Within r2SCAN+rVV10, lutetium oxide iodide (LuOI) (R3̄m, #166) (temperature: 300) is found to have a κ_lat along the highest-conductivity axis (T = 300 K, r2SCAN+rVV10) of 13.2 W/(m·K), a directionally averaged lattice thermal conductivity κl at 300 K for a monoisotopic composition (Peierls–Boltzmann equation, r2SCAN) of 9.22 W/(m·K), a Γ_4ph/Γ_total of heat-carrying phonons at 300 K (r2SCAN, BTE) of 7 % and a MFP below which phonons contribute 50% of κ_lat at 300 K (r²SCAN, BTE) of 39.6 nm.
CsAgBrCl (P4/nmm, #129) was studied in r2SCAN+rVV10, where its calculated lowest direct bandgap equals 3.01 eV.
Within r2SCAN+rVV10, MgIr3B4 (P63/m) is found to have a calculated band-gap energy of 0.00 eV.
NaCa2Mg5Pd2 (P4/mbm) was studied in r²SCAN, where its net magnetic moment μ equals 0.00 Bohr magnetons per atom.